We ran r²SCAN+D3(BJ)-ATM on YSc3Al4O12 (space group Pm) and found that its harmonic average of the effective mass of holes over crystal directions is 1.115 m_e and its mixing enthalpy with respect to Pnma ScAlO3 and Pnma YAlO3 is 13.39 meV per atom.

We ran MS-PBEl on KAg3ZrS4 (space group P-43m, no. 215) and found that its harmonic average of the effective mass of holes over crystal directions is 0.845 m_e.

We ran r²SCAN+D3(BJ) on a sheet of SiSbSe3 (space group R-3) (2 layers) and found that its harmonic average of the effective mass of holes over crystal directions is 0.821 m_e.

We ran rev-vdW-DF2 on Sn2PtS6 (space group C2/m) and found that its harmonic average of the effective mass of holes over crystal directions is 0.528 m_e.

When CaZrAs2O8 (space group C2/m, no. 12) is calculated with PBEsol (remark: doubtful), the harmonic average of the effective mass of holes over crystal directions is 2.292 m_e.

When Tl4ZrSe4 (space group C2/m, no. 12) is calculated with vdW-DF, the harmonic average of the effective mass of holes over crystal directions is 0.383 m_e.

We ran PBEsol on Mg2ZnNiO4 (space group Cmmm, no. 65) (remark: not the ground state; doubtful: the gap is so narrow that the bands may be inverted) and found that its harmonic average of the effective mass of holes over crystal directions is 0.884 m_e.

When Hg2Zn2S3Se (space group Cm) is calculated with PBEsol, the harmonic average of the effective mass of holes over crystal directions is 0.140 m_e, the modulus of rigidity (Hill average) is 21.95 GPa, the Young's modulus (Voigt–Reuss–Hill average) is 59.18 GPa, the Poisson's ratio (Voigt–Reuss–Hill average) is 0.348, the longitudinal sound speed in the polycrystalline material is 3.836 km/s and the aggregate shear-wave velocity VS is 1.851 km/s.

We ran r2SCAN on Y3CuO6 (space group P-1, no. 2) (remark: doubtful) and found that its harmonic average of the effective mass of holes over crystal directions is 1.409 m_e.

When ordered Mg0.5Hg0.25Zn0.25S (space group I-42m, no. 121) is calculated with WC, the harmonic average of the effective mass of holes over crystal directions is 0.442 m_e.

When ordered Cd0.5Hg1.5GeTe4 (space group C2, no. 5) is calculated with r2SCAN, the harmonic average of the effective mass of holes over crystal directions is 0.204 m_e and the mixing enthalpy with respect to I-42m Hg2GeTe4 and I-42m Cd2GeTe4 is 0.608 meV per atom.

We ran r²SCAN+SOC on SnHg3S4 (space group I-42m, no. 121) (remark: doubtful) and found that its harmonic average of the effective mass of holes over crystal directions is 0.928 m_e.

We ran PBEsol on Y4Sc3GaC4O4 (space group Pm, no. 6) and found that its harmonic average of the effective mass of holes over crystal directions is 0.866 m_e and its mixing enthalpy with respect to R-3m YScCO and R-3m YGaCO is 14.27 meV per atom.

When Re2STe3 (space group P-1) is calculated with rVV10, the harmonic average of the effective mass of holes over crystal directions is 0.542 m_e, the modulus of rigidity (Hill average) is 28.05 GPa, the Young's modulus (Voigt–Reuss–Hill average) is 70.24 GPa and the Poisson's ratio (Voigt–Reuss–Hill average) is 0.252.

We ran r²SCAN+D3(BJ) on α-MgCl2 (space group R-3m) and found that its harmonic average of the effective mass of holes over crystal directions is 1.272 m_e.

When a two-dimensional (2D) nanosheet of ordered W0.5Mo0.5S0.5Se1.5 (space group P2/m, no. 10) (2-layer) is calculated with MS1 (remark: doubtful), the harmonic average of the effective mass of holes over crystal directions is 0.483 m_e.

We ran rev-vdW-DF2 on a sheet of WMoS3Se (space group Pm) (2 layers) and found that its harmonic average of the effective mass of holes over crystal directions is 1.148 m_e.

We ran r2SCAN on Mg2CdS2Se (space group Cmc21, no. 36) and found that its harmonic average of the effective mass of holes over crystal directions is 0.694 m_e.

We ran optB88-vdW on a two-dimensional (2D) nanosheet of ordered Hf0.5Zr0.5SSe (space group C2/m, no. 12) (2-layer) and found that its harmonic average of the effective mass of holes over crystal directions is 0.221 m_e.

We ran GAM on InGaAl4Sb6 (space group Cm, no. 8) (remark: doubtful: the gap is so narrow that the bands may be inverted) and found that its harmonic average of the effective mass of holes over crystal directions is 0.067 m_e.

We ran PBEsol on Ti3Sn5O16 (space group C2, no. 5) (remark: doubtful) and found that its harmonic average of the effective mass of holes over crystal directions is 2.347 m_e.

When Ga3SiCPN2 (space group Pm, no. 6) is calculated with PBEsol, the harmonic average of the effective mass of holes over crystal directions is 0.377 m_e, the modulus of rigidity (Hill average) is 92.10 GPa, the Young's modulus (Voigt–Reuss–Hill average) is 230.0 GPa, the maximum zone-centre phonon frequency ω_max of the modelled cell is 684.9 cm-1, the mixing enthalpy with respect to Pm Ga3SiCN3 and Pm Ga3SiCP3 is 140.0 meV per atom and the Poisson's ratio (Voigt–Reuss–Hill average) is 0.249.

We ran TASK on Cs2PoAt6 (space group Fm-3m, no. 225) (remark: doubtful) and found that its harmonic average of the effective mass of holes over crystal directions is 0.882 m_e.

We ran PBEsol on Sr2Te5Se (space group Cmm2) and found that its harmonic average of the effective mass of holes over crystal directions is 0.632 m_e, its modulus of rigidity (Hill average) is 20.29 GPa, its Young's modulus (Voigt–Reuss–Hill average) is 50.92 GPa, its maximum zone-centre phonon frequency ω_max of the modelled cell is 188.5 cm-1, its median photon energy hν for optical transitions is 2.323 eV and its mixing enthalpy with respect to P-421m SrTe3 and P-421m SrSe3 is 36.40 meV per atom.

We ran r2SCAN on ZnN6 (space group C2) and found that its harmonic average of the effective mass of holes over crystal directions is 1.710 m_e.

We ran r2SCAN on Ti5SiO12 (space group P1) (remark: doubtful) and found that its harmonic average of the effective mass of holes over crystal directions is 2.580 m_e.

We ran HSE06 on NaAgGaBO4 (space group I-4) (remark: doubtful) and found that its harmonic average of the effective mass of holes over crystal directions is 1.629 m_e.

We ran PBEsol on NaAgAl2Se4 (space group I-4, no. 82) and found that its harmonic average of the effective mass of holes over crystal directions is 1.416 m_e, its modulus of rigidity (Hill average) is 12.32 GPa, its Young's modulus (Voigt–Reuss–Hill average) is 33.97 GPa, its maximum zone-centre phonon frequency ω_max of the modelled cell is 363.2 cm-1, its Poisson's ratio (Voigt–Reuss–Hill average) is 0.379 and its longitudinal sound speed in the polycrystalline material is 3.905 km/s.

When AgSbS2 (silver antimony disulfide) (space group P2/c, no. 13) is calculated with PBEsol, the harmonic average of the effective mass of holes over crystal directions is 0.487 m_e.

When ordered W0.4Mo0.6SSe (space group Cm, no. 8) is calculated with optB88-vdW, the harmonic average of the effective mass of holes over crystal directions is 0.835 m_e.

When HfPtS3Se (space group Pm, no. 6) is calculated with rVV10, the harmonic average of the effective mass of holes over crystal directions is 0.901 m_e, the modulus of rigidity (Hill average) is 21.83 GPa, the Young's modulus (Voigt–Reuss–Hill average) is 55.53 GPa and the Poisson's ratio (Voigt–Reuss–Hill average) is 0.272.

When a sheet of CoSeBr (space group C2/m) (3 layers) is calculated with rVV10, the harmonic average of the effective mass of holes over crystal directions is 2.175 m_e.